Calculated properties

Compound & Case & Method & Remark & Result \\
\hline
gaseous PClBr2 & name: dibromochlorophosphine & G0W0@ωB97X-D3(BJ)//ωB97X-D3(BJ) & not checked against measurements & BE of occupied level 11 (levels counted from the highest, degeneracies grouped) 24.9 eV; BE of occupied level 12 (levels counted from the highest, degeneracies grouped) 26.8 eV \\
gaseous Si2Br6 & name: hexabromodisilane & G0W0@ωB97X-D3(BJ)//ωB97X-D3(BJ) & not checked against measurements & BE of occupied level 11 (levels counted from the highest, degeneracies grouped) 24.5 eV; BE of occupied level 12 (levels counted from the highest, degeneracies grouped) 25.4 eV \\
gaseous Et2O & name: diethyl ether & G0W0@ωB97X-D3(BJ)//ωB97X-D3(BJ) & not checked against measurements & BE of occupied level 11 (levels counted from the highest, degeneracies grouped) 20.2 eV; BE of occupied level 12 (levels counted from the highest, degeneracies grouped) 20.6 eV; BE of occupied level 13 (levels counted from the highest, degeneracies grouped) 23.6 eV; BE of occupied level 14 (levels counted from the highest, degeneracies grouped) 24.9 eV; BE of occupied level 15 (levels counted from the highest, degeneracies grouped) 31.7 eV \\